Simulation summary

At the DFT-PBE level, Lu4Co2Ni11B4 in Cmmm, orthorhombic shows a calculated gap between filled and empty bands at the mesh's k-points, which can be wider than the band gap (0 if under 0.1 eV) of 0.00 eV. At the DFT-r2SCAN level, Li4Cr3Mn3O12 in F222, orthorhombic shows a calculated gap between filled and empty bands at the mesh's k-points, which can be wider than the band gap (0 if under 0.1 eV) of 0.00 eV. According to DFT-PBE, SmCo4In2Si4 in I-42m, tetragonal (remark: 4f levels left out) has a calculated gap between filled and empty bands at the mesh's k-points, which can be wider than the band gap (0 if under 0.1 eV) of 0.00 eV. According to DFT-r2SCAN, Ag2MnSiO4 in Pmn21 has a calculated gap between filled and empty bands at the mesh's k-points, which can be wider than the band gap (0 if under 0.1 eV) of 0.30 eV. At the DFT-PBE level, Tm6Ni7Ga16 in Fm-3m, cubic (remark: 4f levels left out) shows a calculated gap between filled and empty bands at the mesh's k-points, which can be wider than the band gap (0 if under 0.1 eV) of 0.00 eV. At the DFT-r2SCAN level, K2In2V2O7 in P1, triclinic shows a calculated gap between filled and empty bands at the mesh's k-points, which can be wider than the band gap (0 if under 0.1 eV) of 0.00 eV. At the PBE+U level, NiV2O3F6 in Cc shows a calculated gap between filled and empty bands at the mesh's k-points, which can be wider than the band gap (0 if under 0.1 eV) of 1.98 eV. According to PBE+U, K2Tl3FeO4 in Ibam, orthorhombic has a calculated gap between filled and empty bands at the mesh's k-points, which can be wider than the band gap (0 if under 0.1 eV) of 0.93 eV.